MgNi6Ga8 (R-3), neutral Ni interstitial, 30-atom cell, from the pure elements / PET-OMat-S (machine-learned potential) / formation energy: -0.14 eV
tetragonal RuPt8 (#139) / GGA-PBEsol (remark: without LO-TO splitting) / highest zone-center phonon frequency: 184 cm⁻¹
Y8Ge5Sn (I-4), Al substituting for Ge (site 1 of 2), 5% Al / r²SCAN / lattice constant a: 8.962 Å / lattice constant c: 8.895 Å / mean distance from the doped site to its 8 nearest neighbours: 3.114 Å / change in volume per atom: 0.401 %
orthorhombic Pd8Zn2As (#71), neutral Zn-on-Pd antisite (Zn_Pd) (next to 8 Pd and 4 Zn), supercell of 33 atoms / r²SCAN+SOC / density of states within about 0.4 eV of the Fermi level: 0.373 states/eV per atom
rhombohedral Hf4TeSe3H4I4 (#160) / r²SCAN+D3(BJ) / hole mass (harmonic mean over directions): 0.722 m_e / energy of mixing from HfTeHI and HfSeHI in the R3m structure: 2.651 meV/atom
monoclinic SrCaAu3Ag (#5) / TM / density of states within about 0.4 eV of the Fermi level: 0.354 states/eV per atom
Sr3MnN3 (Cmcm), Pt substituting for Mn, 1 in 4 / r²SCAN+rVV10 / net spin moment of the cell: 1 μB / largest spin moment on one atom: 1.338 μB
monoclinic Ca2Ru3O10 (#12) / r²SCAN / mean distance from Ca to its 9 nearest neighbours: 2.622 Å
orthorhombic Pd2Cu3Ga8 (#65), (010)-oriented surface, film 18.4 angstroms in thickness / r²SCAN (remark: doubtful) / work function: 4.41 eV
monoclinic PtPd3As (#12) / N12 / volume: 15.7 Å³ per atom
hexagonal Ba3Ga5 (#194), neutral Ga monovacancy (V_Ga) (4-fold site), 32-atom supercell, Ga-rich conditions / GGA-PBEsol / formation energy: 1.69 eV
CsCl-type IrAl, Ir-site Zr (Zr_Ir), 1-in-16 replacement / r²SCAN+D3(BJ) / density of states within about 0.4 eV of the Fermi level: 0.414 states/eV per atom